At the DFT-r2SCAN level, Rh2As [Fm-3m] shows a solar absorptance of a flat surface of 43 %, a plasmonic FOM (−Re ε/Im ε) at 633 nm of 0.00, a 633 nm reflectivity of 49 % and a daylight transmittance at a film thickness of 10 nm of 26 %.
According to DFT-r2SCAN, Cd2In2Mg4Te [P-3m1] has a solar absorptance of a flat surface of 21 %, a plasmonic FOM (−Re ε/Im ε) at 800 nm of 0.74, a 800 nm reflectivity of 73 % and a daylight transmittance at a film thickness of 10 nm of 15 %.
At the DFT-r2SCAN level, Y2CuSi3 [P6/mmm] shows a solar absorptance of a flat surface of 48 %, a plasmonic FOM (−Re ε/Im ε) at 633 nm of 0.00, a 633 nm reflectivity of 56 %, a difference in reflectivity between polarization directions at a wavelength of 633 nm of 1 points and an intermediate-to-maximum principal plasma frequency ratio of 1.
At the DFT-r2SCAN level, HfMoSi [Pnma] shows a solar absorptance of a flat surface of 45 %, a plasmonic FOM (−Re ε/Im ε) at 633 nm of 0.00 and a 633 nm reflectivity of 51 %.
At the r2SCAN+rVV10 level, HfSSi [P4/nmm] shows a solar absorptance of a flat surface of 54 %, a plasmonic FOM (−Re ε/Im ε) at 633 nm of 0.00, a 633 nm reflectivity of 44 %, a daylight transmittance at a film thickness of 10 nm of 33 % and a difference in reflectivity between polarization directions at a wavelength of 633 nm of 6 points.
At the DFT-r2SCAN level, Laves phase Ir3Mg2Si shows a solar absorptance of a flat surface of 38 %, a plasmonic FOM (−Re ε/Im ε) at 633 nm of 0.31, a 633 nm reflectivity of 59 %, a daylight transmittance at a film thickness of 10 nm of 26 %, a difference in reflectivity between polarization directions at a wavelength of 633 nm of 17 points and an intermediate-to-maximum principal plasma frequency ratio of 0.68.
At the DFT-r2SCAN level, In2LiPt [Fm-3m] shows a solar absorptance of a flat surface of 35 %, a plasmonic FOM (−Re ε/Im ε) at 633 nm of 0.00, a 633 nm reflectivity of 38 %, a daylight transmittance at a film thickness of 10 nm of 32 %, a difference in reflectivity between polarization directions at a wavelength of 633 nm of 0 points and an intermediate-to-maximum principal plasma frequency ratio of 1.
According to DFT-r2SCAN, CSiThW2 [Cmcm] has a solar absorptance of a flat surface of 43 %, a plasmonic FOM (−Re ε/Im ε) at 532 nm of 0.00, a 532 nm reflectivity of 50 %, a daylight transmittance at a film thickness of 10 nm of 28 %, a difference in reflectivity between polarization directions at a wavelength of 532 nm of 9 points and an intermediate-to-maximum principal plasma frequency ratio of 0.81.
According to DFT-r2SCAN, CdHgNa6 [Fm-3m] has a solar absorptance of a flat surface of 18 %, a plasmonic FOM (−Re ε/Im ε) at 555 nm of 2.89, a 555 nm reflectivity of 82 %, a daylight transmittance at a film thickness of 10 nm of 58 %, a difference in reflectivity between polarization directions at a wavelength of 555 nm of 0 points and an intermediate-to-maximum principal plasma frequency ratio of 1.
At the DFT-r2SCAN level, MgNbPt [F-43m] shows a solar absorptance of a flat surface of 46 %, a plasmonic FOM (−Re ε/Im ε) at 633 nm of 0.00, a 633 nm reflectivity of 63 % and a daylight transmittance at a film thickness of 10 nm of 13 %.
At the DFT-r2SCAN level, Al6MgSi4 [R-3c] shows a solar absorptance of a flat surface of 18 %, a plasmonic FOM (−Re ε/Im ε) at 350 nm of 1.58, a 350 nm reflectivity of 78 %, a daylight transmittance at a film thickness of 10 nm of 9 %, a difference in reflectivity between polarization directions at a wavelength of 350 nm of 8 points and an intermediate-to-maximum principal plasma frequency ratio of 1.
At the DFT-r2SCAN level, D03 Cu3Sb shows a solar absorptance of a flat surface of 35 %, a plasmonic FOM (−Re ε/Im ε) at 555 nm of 0.34, a 555 nm reflectivity of 68 %, a daylight transmittance at a film thickness of 10 nm of 10 %, a difference in reflectivity between polarization directions at a wavelength of 555 nm of 0 points and an intermediate-to-maximum principal plasma frequency ratio of 1.
At the DFT-r2SCAN level, NiScSi [Pnma] shows a solar absorptance of a flat surface of 49 %, a plasmonic FOM (−Re ε/Im ε) at 633 nm of 0.00, a 633 nm reflectivity of 51 %, a daylight transmittance at a film thickness of 10 nm of 29 %, a difference in reflectivity between polarization directions at a wavelength of 633 nm of 7 points and a CIELAB a* − b* of -2.
According to DFT-r2SCAN, Ir5P2Sc2 [P4/mmm] has a solar absorptance of a flat surface of 45 %, a plasmonic FOM (−Re ε/Im ε) at 450 nm of 0.00, a 450 nm reflectivity of 53 % and a difference in reflectivity between polarization directions at a wavelength of 450 nm of 2 points.
At the DFT-r2SCAN level, Pd2GaAl [Fm-3m] shows a solar absorptance of a flat surface of 27 %, a plasmonic FOM (−Re ε/Im ε) at 633 nm of 2.33, a 633 nm reflectivity of 76 % and a daylight transmittance at a film thickness of 10 nm of 64 %.
According to DFT-r2SCAN, Al2Ga3Sc [P4mm] has a solar absorptance of a flat surface of 23 %, a plasmonic FOM (−Re ε/Im ε) at 633 nm of 0.60, a 633 nm reflectivity of 74 %, a daylight transmittance at a film thickness of 10 nm of 9 %, a difference in reflectivity between polarization directions at a wavelength of 633 nm of 1 points and an intermediate-to-maximum principal plasma frequency ratio of 1.